DFT results

compound & system & method & remark & result \\
\hline
adsorbed HfCl$_{4}$ on a hydroxylated monoclinic ZrO$_{2}$(-111) slab with 2.3 terminal OH, 2.3 bridging OH and 2.3 H$_{2}$O per square nanometre & intact molecule, surface coverage 0.75 nm^-2 & r2SCAN+rVV10 & a bond of the surface opens & minimum Cl-Zr distance between adsorbate Cl and surface Zr 2.72 angstrom; minimum Hf-O distance between adsorbate Hf and surface O 2.11 angstrom; closest H···Cl hydrogen-bonding contact, surface O-H as donor 2.11 angstrom; largest Hf-Cl bond length change upon adsorption 0.215 angstrom \\
pair of bare Cu(111) and, as its reference, amorphous HfO$_{2}$ with 6.7 OH/nm² & initial uptake of HfI4 after the inhibitor pyridine (100 Pa; a full layer wherever it stays), partial pressure of the precursor: 10 Pa & transition-state theory on rev-vdW-DF2//r2SCAN+rVV10 (no better than guessing on published processes) & this method missed its lab check on sticking probabilities; first steps on ideal surfaces, not a film's selectivity; one patch of a glass that a learned potential made; this approach missed its lab check on selectivity; uptake on Cu(111) is rough; uptake on HfO2 may be too high & log10(R_Cu(111)/R_HfO$_{2}$) for uptake at 150 °C 0.0; log10(R_Cu(111)/R_HfO$_{2}$) for uptake at 250 °C 0.0; log10(R_Cu(111)/R_HfO$_{2}$) for uptake at 350 °C -0.9 \\
gas-phase dissociation Hf(MeCp)2⁺ → Hf(MeCp) + MeCp⁺ & - & ωB97M-V//ωB97X-D3(BJ) & not checked against measurements; a ground state's spin is unsure & ΔE of dissociation at 0 K 7.40 eV \\
the gas-phase dissociative electron attachment e⁻ + CuCl(SMe2) → Cu(SMe2)⁻ (as loosely held pieces) + Cl & - & CCSD(T)//ωB97X-D3(BJ) & not checked against measurements; a ground state's spin is unsure & thermodynamic threshold energy at 0 K 4.14 eV \\